Simulation summary

## rhombohedral Rh₄P₅Te₃ (space group R3)
DFT (r2SCAN) results
ρ_calc: 7.39 g/cc
cohesive energy E_c: 4.34 eV atom⁻¹
Fermi-level density of states: 0.394 per eV per atom